When the gas-phase reaction CH3N(CH3)CHCH2 → CH3N(CH2)CHCH2 + H is calculated with optB88-vdW//PBE0-D3(BJ) (remark: not checked against measurements), the ΔH_rxn at 298 K is 363.6 kJ mol⁻¹.
When the protolytic elimination of HI from SiH₂I₂ + N₂H₄ to form SiH₂INHNH₂ in the gas phase is calculated with PW6B95-D3(BJ)//ωB97X-D3(BJ), the heat of reaction ΔH at 298 K is 14.6 kJ mol⁻¹.
We ran r2SCAN-D4//ωB97X-D3(BJ) on the gas-phase ligand exchange NbBr5 + Al(CH3)2Cl → NbBr4Cl + Al(CH3)2Br (remark: not checked against measurements) and found that its heat of reaction ΔH at 298 K is 0.4 kJ mol⁻¹.
We ran CCSD(T)//PBE0-D3(BJ) on the gas-phase reaction Al(OiPr)3 + NH3 → Al(NH2)(OiPr)2 + iPrOH (remark: not checked against measurements) and found that its heat of reaction at 298 K (ΔH, negative if exothermic) is 48.5 kJ mol⁻¹.
We ran PBE0-D3(BJ)//ωB97X-D3(BJ) on the homogeneous gas reaction in which Pt(CH₃)₂(CO) oxidatively adds Si₂H₆ to afford Pt(SiH₃)₂(CH₃)₂(CO) (remark: the same calculation in ωB97M-V missed its lab check on transition metals' reaction enthalpies; a species has a lower, rearranged form; the bond is only partly broken in the product) and found that its heat of reaction ΔH at 298 K is -111.6 kJ mol⁻¹.
We ran CCSD(T)//ωB97X-D3(BJ) on the gas-phase ligand exchange AlF3 + SiH2Cl2 → AlClF2 + SiH2ClF (remark: not checked against measurements) and found that its heat of reaction ΔH at 298 K is -21.2 kJ mol⁻¹.
We ran r2SCAN-D4//PBE0-D3(BJ) on the gas-phase reaction Al(C2H5)2(hfac) → Al(C2H5)(hfac) + C2H5 (hfac: hexafluoroacetylacetonate) (remark: not checked against measurements) and found that its ΔH_rxn at 298 K is 211.8 kJ mol⁻¹.
We ran PBE0-D3(BJ)//ωB97X-D3(BJ) on the gas-phase abstraction Rh(C2H4)2(acac) + CH3 → Rh(CH3C(O)CHC(CH2)O)(C2H4)2 + CH4 (acac: acetylacetonate) (remark: the same calculation in ωB97M-V missed its lab check on transition metals' reaction enthalpies) and found that its heat of reaction ΔH at 298 K is -46.8 kJ mol⁻¹.
We ran r2SCAN-D4//PBE0-D3(BJ) on the gas-phase reaction AlH3(N(CH3)3) → AlH3 + N(CH3)3 (remark: the same calculation in ωB97M-V missed its lab check) and found that its ΔH_rxn at 298 K is 139.1 kJ mol⁻¹.
When the gas-phase oxidative addition Rh(C2H4)Cp + CH3CH2I → Rh(C2H4)(C2H5)CpI is calculated with PBE0-D3(BJ)//ωB97X-D3(BJ) (remark: the same calculation in ωB97M-V missed its lab check on transition metals' reaction enthalpies), the heat of reaction ΔH at 298 K is -149.0 kJ mol⁻¹.
When the gas-phase reaction Hf(OEt)4 + NH3 → Hf(NH2)(OEt)3 + EtOH is calculated with r2SCAN-D4//PBE0-D3(BJ) (remark: not checked against measurements), the heat of reaction at 298 K (ΔH, negative if exothermic) is 73.8 kJ mol⁻¹.
We ran r2SCAN-D4//PBE0-D3(BJ) on the gas-phase reaction Sc(Me-amd)Cp2 → Sc(CH3)Cp2 + CH3NCNCH3 (Me-amd: N,N'-dimethylacetamidinate) (remark: not checked against measurements) and found that its ΔH_rxn at 298 K is 289.3 kJ mol⁻¹.
We ran r2SCAN-D4//PBE0-D3(BJ) on the gas-phase reaction Co(MeCp)(C2H4)2 + NH3 → Co(NH2)(C2H4)2 + MeCpH (remark: not checked against measurements) and found that its heat of reaction at 298 K (ΔH, negative if exothermic) is 150.4 kJ mol⁻¹.
We ran optB88-vdW//PBE0-D3(BJ) on the gas-phase reaction Al(N(CH3)2)(C2H5)2 → Al(C2H5)2 + N(CH3)2 (remark: not checked against measurements) and found that its ΔH_rxn at 298 K is 371.9 kJ mol⁻¹.
We ran PBE0-D3(BJ) on the gas-phase reaction Si(CH3)3(OH) → Si(CH3)2(OH) + CH3 (remark: not checked against measurements) and found that its ΔH_rxn at 298 K is 376.0 kJ mol⁻¹ and its molar reaction entropy at 298 K, 1 bar is 167 J/(mol K).
When the gas-phase reaction TiCp(OMe)3 + HF → TiCpF(OMe)2 + MeOH is calculated with ωB97M(2)//PBE0-D3(BJ) (remark: not checked against measurements), the heat of reaction at 298 K (ΔH, negative if exothermic) is -45.0 kJ mol⁻¹.